Computed values

triclinic Mg2VI6 in No. 2, Br substitutional on I (next to 3 Mg), 1 out of 24 by r2SCAN+D3(BJ)-ATM → net spin magnetization integrated over the cell 12 μ_B, largest local magnetic moment (spin contribution) 2.794 μ_B
orthorhombic BaCaZnBi2 in No. 36, Ge substitutional on Bi (8-fold site), 1 out of 12 by SG4 → substitutional energy 0.65 eV
tetragonal Ni3Sb in No. 139 by HISS → N(E) within ~0.4 eV of E_F 0.324 states/eV per atom
monoclinic Y5HfN6 in No. 12 by PET-OMAD-S (machine-learned potential) → lowest zone-center optical phonon frequency (negative if imaginary) 129.8 cm^-1
tetragonal MnFe2PdNi2 (1 1 0) in No. 99, 7.4-Å-thick slab by PBEsol → net magnetization 1.86 Bohr magnetons per atom
monoclinic V5Mn6Ga in No. 12, Sn substitutional on vanadium (site 2 of 3), 1 out of 10 by r2SCAN (remark: doubtful) → substitutional energy 0.22 eV
rhombohedral Ba2Pd3In in No. 166, neutral Pd-on-In antisite, 24-atom supercell, elemental reference states by HSE06 (remark: doubtful: it includes the strain energy of another functional's geometry) → E_form -0.65 eV
monoclinic ScSbO4 (0 0 1) in No. 14, 5.3-Å-thick slab by SCAN+rVV10 → EA 4.49 eV
monoclinic Sc2CoSi2 in No. 12 by PBEsol → V/N 15.7 Å3/atom
monoclinic ordered Ge2.5Si1.5C3 in No. 8 by r2SCAN+SOC → N(E) within ~0.4 eV of E_F 0.093 states/eV per atom
K2SBrCl5 in I4mm by PBEsol → mean electronic dielectric constant ε_∞ 4.098, static refractive index n(0) averaged over directions 2.024
cubic Pt7Ni in No. 225, Ag substitutional on Ni, 1 out of 4 by PBEsol → substitutional energy 0.18 eV
tetragonal Sr2Si2S5O in No. 139 by WC (remark: doubtful: it includes the strain energy of another functional's geometry) → E_f -1.34 eV/atom
Ca2ZnN2 in I4/mmm, (100) surface, 3.6 Å film by SevenNet-l3i5 (machine-learned potential) → surface energy γ 0.61 J m-2
tetragonal MgTi2Rh3 in No. 123, neutral vacant Rh site (next to 4 Mg, 6 Rh and 4 Ti), 24 atoms per supercell by SG4 → N(E) within ~0.4 eV of E_F 0.792 states/eV per atom
hexagonal silica (SiO2) in No. 182, Zn substitutional on Si, 1 out of 12 by SCAN+rVV10 (remark: doubtful: it includes the strain energy of another functional's geometry) → substitutional energy 9.89 eV
orthorhombic Pb2SBr2 in No. 63, 2D sheet, 2-layer-thick film by r2SCAN+rVV10 → cleavage energy E_cl 0.49 J m-2
tetragonal CoPt2 (1 0 0) in No. 139, 5.4-Å-thick slab by r2SCAN → surface energy γ 1.99 J m-2
triclinic CoSb2O3Br2 in No. 2 by LDA+U (remark: not the ground state) → largest local magnetic moment (spin contribution) 2.583 μ_B
rhombohedral ordered MgSe0.5Te0.5 (11-20) in No. 160, 10.9-Å-thick slab by PBEsol → EA 3.53 eV
trigonal AuCuInSn3 in No. 156, Ga substitutional on Sn (site 4 of 6), 1 out of 18 by r2SCAN+SOC → N(E) within ~0.4 eV of E_F 0.373 states/eV per atom
cubic ordered Ta0.5Nb0.5 in No. 227, Hf substitutional on Nb, 1 out of 16 by HSE06 → N(E) within ~0.4 eV of E_F 1.155 states/eV per atom
orthorhombic Cd2ZnSe3 (0 1 0) in No. 44, 6.3-Å-thick slab by HSE12 (remark: doubtful: it includes the strain energy of another functional's geometry) → surface energy γ 0.38 J m-2
Ga2MnWO8 in Cmmm, neutral O interstitial, 24-atom cell by PBEsol+DMFT → max. long-lived d moment (PM state) 2.955 μ_B, largest instantaneous d-shell magnetic moment 3.155 μ_B
Cu2O in Pn-3m, Pt substituting for Cu, 1 in 16 by HSE06 (remark: doubtful: it includes the strain energy of another functional's geometry) → substitutional energy 1.27 eV
PtCu2, film with its surfaces parallel to the (001) planes, thickness ≈ 11 Å, Fe substituted for the outermost Cu by MS1 → N(E) within ~0.2 eV of E_F 0.573 states/eV per atom, spin polarization P close to the Fermi level -31.89 %, largest local magnetic moment (spin contribution) 3.427 μ_B
hexagonal Y4SnC2Bi (11-20) in No. 187, 9.0-Å-thick slab by LDA → N(E) within ~0.2 eV of E_F 0.344 states/eV per atom
In5Al3P7Sb in Pm by HSE06 → calculated largest eigenvalue gap in the neighborhood of the Fermi level 1.449 eV, calculated occupied-unoccupied gap 1.449 eV
tetragonal TaMo2 in No. 123 by r2SCAN+rVV10 → N(E) within ~0.4 eV of E_F 0.500 states/eV per atom
monoclinic CsH4AlO2F4 in No. 15, neutral vacant H site (site 2 of 2), 24 atoms per supercell by HSE06 → calculated largest eigenvalue gap in the neighborhood of the Fermi level 4.920 eV, calculated occupied-unoccupied gap 3.529 eV, net spin magnetization integrated over the cell 1 μ_B
La2Pd6Sn in P-3m1, (10-10) surface, 9.9 Å film by r2SCAN → WF 3.31 eV
tetragonal NaPrO2 (0 0 1) in No. 141, 5.4-Å-thick slab by r2SCAN → EA 1.64 eV